First-principles data

With DFT-PBEsol, we obtain for ordered YSc0.5Ga0.5N2 (space group C2/m) (using the Y2ScInN4 cell parameters) a mean nearest-neighbor separation of 2.317 Å and an average Ga-site bond length (6 nearest neighbors) of 2.315 Å. With DFT-PBEsol, we obtain for CrNi (space group P4/mmm) (on the lattice of CrPt) a mean nearest-neighbor separation of 2.653 Å and an average Ni-site bond length (12 nearest neighbors) of 2.667 Å. Calculations on ordered Al0.5Ga0.5AsN2 (space group I-4) (using the AlIn2GaN4 cell parameters) with DFT-r2SCAN yield a mean nearest-neighbor separation of 1.969 Å and an average As-site bond length (4 nearest neighbors) of 2.168 Å. With DFT-PBEsol, we obtain for ReO3-type FeF3 (space group Pm-3m) (90° spin-spiral state) a mean nearest-neighbor separation of 1.925 Å. Calculations on CoWAs2 (space group P63/mmc) (using the CoWP2 cell parameters) with DFT-r2SCAN yield a mean nearest-neighbor separation of 2.304 Å and an average As-site bond length (6 nearest neighbors) of 2.361 Å. With DFT-PBEsol, we obtain for an isolated sheet of ZrNI a mean nearest-neighbor separation of 2.514 Å, a geometric thickness (center to center of the outermost atoms) of 5.867 Å, a lattice parameter along the a axis of 3.765 Å and an average Zr-site bond length (4 nearest neighbors) of 2.117 Å. With DFT-r2SCAN, we obtain for Ca4HfPtO8 (space group P2/m) ((010) biaxial strain, ε_∥ = -4.5%, ε_⊥ = 0) a mean nearest-neighbor separation of 2.097 Å, a minimum first-shell distance around Hf of 2.013 Å and a first-shell Hf bond distance (max.) of 2.095 Å. Calculations on Ge2Si7C (space group Imm2) (+1.5% [010]/[100] shear strain) with DFT-r2SCAN yield a mean nearest-neighbor separation of 2.260 Å, a minimum first-shell distance around Ge of 2.175 Å and a first-shell Ge bond distance (max.) of 2.358 Å. With DFT-r2SCAN, we obtain for PtS2 (space group Pnnm) (using the NiS2 cell parameters) a mean nearest-neighbor separation of 2.097 Å and an average Pt-site bond length (6 nearest neighbors) of 2.364 Å. With DFT-PBEsol, we obtain for ordered Sr0.75Ca0.25Se (space group Pm-3m) (+3.38% [110]/[001] shear strain) a mean nearest-neighbor separation of 3.066 Å, a minimum first-shell distance around Sr of 3.066 Å and a first-shell Sr bond distance (max.) of 3.067 Å. Calculations on RuIr (space group P-3m1) ((0001) biaxial strain, ε_∥ = -3%, ε_⊥ = 0) with DFT-r2SCAN yield a mean nearest-neighbor separation of 2.610 Å, a minimum first-shell distance around Ir of 2.642 Å and a first-shell Ir bond distance (max.) of 2.734 Å. With DFT-r2SCAN, we obtain for MnIrCoPb (space group F-43m) (using the MnIrCoGe cell parameters) a mean nearest-neighbor separation of 2.565 Å and an average Pb-site bond length (8 nearest neighbors) of 2.565 Å. With DFT-r2SCAN, we obtain for CaLiGa3 (space group I-4m2) ([100] axis strained by -4.5%, remaining dimensions unchanged) a mean nearest-neighbor separation of 2.627 Å, a minimum first-shell distance around Ga of 2.461 Å and a first-shell Ga bond distance (max.) of 2.573 Å. With DFT-r2SCAN, we obtain for Co2Cu3NiAl6 (space group Pm) ([001] axis strained by +4.5%, remaining dimensions unchanged) a mean nearest-neighbor separation of 2.483 Å, a minimum first-shell distance around Co of 2.432 Å and a first-shell Co bond distance (max.) of 2.562 Å. With DFT-HSE06, we obtain for Sr2Bi2O2Se3 (space group C2/m) ((001) biaxial strain, ε_∥ = +3%, ε_⊥ = 0) a mean nearest-neighbor separation of 2.463 Å, a minimum first-shell distance around Sr of 2.494 Å and a first-shell Sr bond distance (max.) of 2.498 Å. Calculations on W2Cu5Pt7Au2 (space group I-42m) (on the lattice of W2Cu5Pt7Ni2) with DFT-r2SCAN yield a mean nearest-neighbor separation of 2.651 Å and an average Au-site bond length (12 nearest neighbors) of 2.692 Å.